Computed values

crystal	case	method	remark	result
bond cleavage in NH₃* yielding NH₂* and H* on the (0001) facet of Ru after preadsorption of 1.3 C5H4Et per nm²	simulation cell of 1.59 nm² in the surface plane	harmonic transition-state theory on rev-vdW-DF2	this method missed its lab check on clean surfaces' barriers	log10 of the forward rate constant in s⁻¹ (200 °C) 1.9; log10 of the forward rate constant in s⁻¹ (300 °C) 3.8; log10 of the forward rate constant in s⁻¹ (400 °C) 5.2; log10 of the backward rate constant in s⁻¹ (300 °C, per site at unit coverages) 1.6
reaction HI* + Cl* → HCl* + I* on Cu(111)	-	harmonic transition-state theory on rev-vdW-DF2	this method missed its lab check on barriers; no saddle, as the path falls straight to the products	log10 of the forward rate constant in s⁻¹ (200 °C, per site at unit coverages) 13.0; log10 of the forward rate constant in s⁻¹ (300 °C, per site at unit coverages) 12.7; log10 of the forward rate constant in s⁻¹ (400 °C, per site at unit coverages) 12.5; log10 of the backward rate constant in s⁻¹ (300 °C, per site at unit coverages) 8.0
reaction MoCp2* → Mo(cyclo[CCHCHCHCH])(Cp)* + H* on Mo(110)	-	harmonic transition-state theory on RPBE//rev-vdW-DF2	-	log10 of the forward rate constant in s⁻¹ (200 °C) 5.0; log10 of the forward rate constant in s⁻¹ (300 °C) 6.4; log10 of the forward rate constant in s⁻¹ (400 °C) 7.4; log10 of the backward rate constant in s⁻¹ (300 °C, per site at unit coverages) -0.3
reaction Ir(Cp)* + O* → Ir(cyclo[CCHCHCHCH])* + OH* on Ir(111)	-	harmonic transition-state theory on RPBE//rev-vdW-DF2	-	log10 of the forward rate constant in s⁻¹ (200 °C, per site at unit coverages) -8.9; log10 of the forward rate constant in s⁻¹ (300 °C, per site at unit coverages) -5.2; log10 of the forward rate constant in s⁻¹ (400 °C, per site at unit coverages) -2.5; log10 of the backward rate constant in s⁻¹ (300 °C, per site at unit coverages) 9.9
reaction Al(CH3CH(CH2)CH3)2(EtCp)* → Al(CH3CH(CH2)CH3)2* + (EtCp)* on Al/Co-terminated CoAl(110)	-	harmonic transition-state theory on RPBE//rev-vdW-DF2	the program warned about an electronic state	log10 of the forward rate constant in s⁻¹ (200 °C) 10.9; log10 of the forward rate constant in s⁻¹ (300 °C) 11.4; log10 of the forward rate constant in s⁻¹ (400 °C) 11.7
decomposition of surface-bound H₂O to surface-bound OH and hydrogen adatom on Rh(111)	-	harmonic transition-state theory on RPBE//rev-vdW-DF2	-	log10 of the forward rate constant in s⁻¹ (200 °C) 3.5; log10 of the forward rate constant in s⁻¹ (300 °C) 5.0; log10 of the forward rate constant in s⁻¹ (400 °C) 6.1; log10 of the backward rate constant in s⁻¹ (300 °C, per site at unit coverages) 7.3; log10 of the reaction probability per collision from the gas (300 °C) -9.6
the reaction CNH2* → NH2* + C* on Al-terminated Al3Ta(110)	-	harmonic transition-state theory on RPBE//rev-vdW-DF2	-	log10 of the forward rate constant in s⁻¹ (200 °C) 5.2; log10 of the forward rate constant in s⁻¹ (300 °C) 6.6; log10 of the forward rate constant in s⁻¹ (400 °C) 7.6
decomposition of surface-bound CH₃N(CH₂)CH₂ to surface-bound CH₃N(CH)CH₂ and hydrogen adatom on Ni(111)	-	harmonic transition-state theory on optB88-vdW//rev-vdW-DF2	the same calculation in rev-vdW-DF2 missed its lab check on barriers	log10 of the forward rate constant in s⁻¹ (200 °C) 8.0; log10 of the forward rate constant in s⁻¹ (300 °C) 8.9; log10 of the forward rate constant in s⁻¹ (400 °C) 9.6; log10 of the backward rate constant in s⁻¹ (300 °C, per site at unit coverages) 7.5
the reaction Ta(NH2)Cl3* → Ta(NH)Cl3* + H* on N-terminated ε-TaN(10-11)	-	harmonic transition-state theory on rev-vdW-DF2	this method missed its lab check on barriers; the saddle is mainly another motion than the bond's breaking; further bonds break past the saddle	log10 of the forward rate constant in s⁻¹ (200 °C) 4.1; log10 of the forward rate constant in s⁻¹ (300 °C) 5.6; log10 of the forward rate constant in s⁻¹ (400 °C) 6.7; log10 of the backward rate constant in s⁻¹ (300 °C, per site at unit coverages) -4.1
HCO* → CH* + O* on the Si-terminated C54-TiSi₂(111) surface	-	harmonic transition-state theory on r2SCAN+rVV10//rev-vdW-DF2	the same calculation in rev-vdW-DF2 missed its lab check on barriers; the surface itself rearranges; no saddle, as the path falls straight to the products	log10 of the forward rate constant in s⁻¹ (200 °C) 9.1; log10 of the forward rate constant in s⁻¹ (300 °C) 9.8; log10 of the forward rate constant in s⁻¹ (400 °C) 10.3; log10 of the backward rate constant in s⁻¹ (300 °C, per site at unit coverages) -3.2
the reaction SiClF2* → SiF2* + Cl* on Si-terminated TaSi2(10-12)	-	harmonic transition-state theory on rev-vdW-DF2	this method missed its lab check on barriers	log10 of the forward rate constant in s⁻¹ (200 °C) 10.1; log10 of the forward rate constant in s⁻¹ (300 °C) 10.5; log10 of the forward rate constant in s⁻¹ (400 °C) 10.8; log10 of the backward rate constant in s⁻¹ (300 °C, per site at unit coverages) 9.2
reaction MoOCl₄* + H* → MoOCl₃* + HCl* on Si-terminated Mo₅Si₃(110)	-	harmonic transition-state theory on rev-vdW-DF2	this method missed its lab check on barriers	log10 of the forward rate constant in s⁻¹ (200 °C, per site at unit coverages) -7.6; log10 of the forward rate constant in s⁻¹ (300 °C, per site at unit coverages) -3.8; log10 of the forward rate constant in s⁻¹ (400 °C, per site at unit coverages) -1.1
CCNH* → CCN* + H* on Ni/Si-terminated NiSi(111)	-	harmonic transition-state theory on optB88-vdW//rev-vdW-DF2	the same calculation in rev-vdW-DF2 missed its lab check on barriers	log10 of the forward rate constant in s⁻¹ (200 °C) 0.4; log10 of the forward rate constant in s⁻¹ (300 °C) 2.7; log10 of the forward rate constant in s⁻¹ (400 °C) 4.4; log10 of the backward rate constant in s⁻¹ (300 °C, per site at unit coverages) -0.1
decomposition of surface-bound WHCl₅ to surface-bound WCl₅ and hydrogen adatom on W(110)	-	harmonic transition-state theory on optB88-vdW//rev-vdW-DF2	the same calculation in rev-vdW-DF2 missed its lab check on barriers; a pose with a barely broken bond is lower; the saddle is mainly another motion than the bond's breaking	log10 of the forward rate constant in s⁻¹ (200 °C) 13.0; log10 of the forward rate constant in s⁻¹ (300 °C) 13.0; log10 of the forward rate constant in s⁻¹ (400 °C) 13.0
IrF₆* → IrF₅* + F* on Al/Ir-terminated IrAl(110)	-	harmonic transition-state theory on RPBE//rev-vdW-DF2	the surface itself rearranges; it probably has a faster way to split	log10 of the forward rate constant in s⁻¹ (200 °C) 12.8; log10 of the forward rate constant in s⁻¹ (300 °C) 12.8; log10 of the forward rate constant in s⁻¹ (400 °C) 12.8; log10 of the backward rate constant in s⁻¹ (300 °C, per site at unit coverages) -8.3; log10 of the reaction probability per collision from the gas (300 °C) 0.0
the reaction CpH* → (Cp)* + H* on Ru/Si-terminated CsCl-type RuSi(110)	-	harmonic transition-state theory on rev-vdW-DF2	this method missed its lab check on barriers	log10 of the forward rate constant in s⁻¹ (200 °C) 4.0; log10 of the forward rate constant in s⁻¹ (300 °C) 5.7; log10 of the forward rate constant in s⁻¹ (400 °C) 7.0; log10 of the backward rate constant in s⁻¹ (300 °C, per site at unit coverages) 6.8; log10 of the reaction probability per collision from the gas (300 °C) -0.7
surface reaction Al(CH₃)₂Cl* + CuCl* ⟶ Al(CH₃)₂Cl₂* + Cu* on the Al-terminated (001) slab of θ-phase CuAl₂	-	harmonic transition-state theory on rev-vdW-DF2	this method missed its lab check on barriers; further bonds break past the saddle	log10 of the forward rate constant in s⁻¹ (200 °C, per site at unit coverages) 6.3; log10 of the forward rate constant in s⁻¹ (300 °C, per site at unit coverages) 7.3; log10 of the forward rate constant in s⁻¹ (400 °C, per site at unit coverages) 8.0
reaction Nb(CH₃)₃Cl₂* + H* → Nb(CH₃)₂Cl₂* + CH₄* on Si-terminated NbSi₂(101̄2)	-	harmonic transition-state theory on optB88-vdW//rev-vdW-DF2	the same calculation in rev-vdW-DF2 missed its lab check on barriers	log10 of the forward rate constant in s⁻¹ (200 °C, per site at unit coverages) 4.9; log10 of the forward rate constant in s⁻¹ (300 °C, per site at unit coverages) 6.4; log10 of the forward rate constant in s⁻¹ (400 °C, per site at unit coverages) 7.5
AlBr₂I* → AlBr₂* + I* step on the Al-terminated γ-TiAl(110) slab	-	harmonic transition-state theory on rev-vdW-DF2	this method missed its lab check on barriers; the saddle is mainly another motion than the bond's breaking	log10 of the forward rate constant in s⁻¹ (200 °C) 11.7; log10 of the forward rate constant in s⁻¹ (300 °C) 11.8; log10 of the forward rate constant in s⁻¹ (400 °C) 11.9; log10 of the backward rate constant in s⁻¹ (300 °C, per site at unit coverages) 11.3; log10 of the reaction probability per collision from the gas (300 °C) 0.0
CHC* → C2* + H* on Al/Sc-terminated Al₃Sc(111)	-	harmonic transition-state theory on optB88-vdW//rev-vdW-DF2	the same calculation in rev-vdW-DF2 missed its lab check on barriers; the surface itself rearranges	log10 of the forward rate constant in s⁻¹ (200 °C) 4.9; log10 of the forward rate constant in s⁻¹ (300 °C) 6.4; log10 of the forward rate constant in s⁻¹ (400 °C) 7.4; log10 of the backward rate constant in s⁻¹ (300 °C, per site at unit coverages) 3.2
AlHI₂* → AlHI* + I* on Al/Ni-terminated NiAl(110)	-	harmonic transition-state theory on rev-vdW-DF2	this method missed its lab check on barriers	log10 of the forward rate constant in s⁻¹ (200 °C) 11.3; log10 of the forward rate constant in s⁻¹ (300 °C) 11.5; log10 of the forward rate constant in s⁻¹ (400 °C) 11.6; log10 of the backward rate constant in s⁻¹ (300 °C, per site at unit coverages) 10.8; log10 of the reaction probability per collision from the gas (300 °C) 0.0
SiCl₂I₂* → SiCl₂I* + I* on the Si-terminated NiSi₂(111) surface	-	harmonic transition-state theory on rev-vdW-DF2	this method missed its lab check on barriers	log10 of the forward rate constant in s⁻¹ (200 °C) 8.9; log10 of the forward rate constant in s⁻¹ (300 °C) 9.6; log10 of the forward rate constant in s⁻¹ (400 °C) 10.0; log10 of the backward rate constant in s⁻¹ (300 °C, per site at unit coverages) -1.4; log10 of the reaction probability per collision from the gas (300 °C) -2.9
the reaction H2* → 2 H* on Pt(111)	-	harmonic transition-state theory on r2SCAN+rVV10//rev-vdW-DF2	the same calculation in rev-vdW-DF2 missed its lab check on barriers; the path may rise further; probably too high; it probably has a faster way to split; only an estimate, as no saddle converged	log10 of the forward rate constant in s⁻¹ (200 °C) 12.1; log10 of the forward rate constant in s⁻¹ (300 °C) 12.1; log10 of the forward rate constant in s⁻¹ (400 °C) 12.1; log10 of the backward rate constant in s⁻¹ (300 °C, per site at unit coverages) 4.6; log10 of the reaction probability per collision from the gas (300 °C) -0.1
elementary step SiClCH₃* → SiCH₃* + Cl* on Si-terminated MoSi₂(101̄1) (hexagonal phase)	-	harmonic transition-state theory on r2SCAN+rVV10//rev-vdW-DF2	the same calculation in rev-vdW-DF2 missed its lab check on barriers; the saddle has no imaginary mode on a rigid slab; the surface itself rearranges	log10 of the forward rate constant in s⁻¹ (200 °C) 10.7; log10 of the forward rate constant in s⁻¹ (300 °C) 10.9; log10 of the forward rate constant in s⁻¹ (400 °C) 11.1; log10 of the backward rate constant in s⁻¹ (300 °C, per site at unit coverages) 5.8